{"compound": "extra Al atom in amorphous SiOₓ with x = 1.5", "system": "ensemble mean over amorphous models, lowest-energy site in each", "method": "r2SCAN meta-GGA", "remark": "not checked against measurements; the glass is a bond-switching model", "(+/0) defect level above the top of the valence band [eV]": 1.31}
{"compound": "an extra Mo atom in amorphous TiO2", "system": "mean over cells' lowest sites", "method": "PBEsol on r²SCAN geometries", "remark": "not checked against measurements; a learned potential made the glass; this method may prefer other sites; charge or spin leaves the guest in some cells; an electronic state is unsure", "(4+/3+) defect level above the top of the valence band [eV]": 2.12}